Simulation summary

MACE-MPA-0+D3(BJ) (machine-learned potential) predicts that tetragonal NaTaSO2 (space group P4/mmm, #123) (-2% (110) biaxial strain) has a ΔE vs. the undeformed cell of 10.09 meV atom⁻¹ and a mean in-plane normal stress in the tension-positive convention of -5.387 GPa.
SevenNet-l3i5 (machine-learned potential) gives tetragonal Sn2GeSiO8 (space group I-4, #82) a volume of 10.5 Å3/atom.
HSE06@PBE predicts that hexagonal Ge2Sb2Te5 ([0001], [1-100] shear strain component = +2.4%) has a calculated Eg of 0.45 eV. Experiment gives unstrained Ge2Sb2Te5 (hexagonal, P-3m1) an optical gap of 0.5 eV.
GGA-PBE predicts that hexagonal TaNbWC3 (space group P-62m, #189) has an average DOS within approximately ±0.4 eV of the Fermi level of 0.473 states/eV per atom and an energy per atom referenced to the P-6 atomic arrangement of -0.579 meV atom⁻¹.
GGA-PBE gives Ba2InPO6 (space group P4/mmm) a volume of 13.8 Å3/atom.
GGA-PBEsol gives monoclinic ordered Hf0.5Ti0.5O2 (space group P21/m, #11) a volume of 10.6 Å3/atom.
HSE06@PBE gives a freestanding sheet of Hf2SnS3Se3 (strained -1.5% along both in-plane axes) an electron affinity of 5.08 eV.
GGA-PBE predicts that BiSe3 (space group P4/mmm) (on the lattice of AuSe3) (remark: doubtful) has a ⟨vF⟩ of 11.47 10⁵ m/s.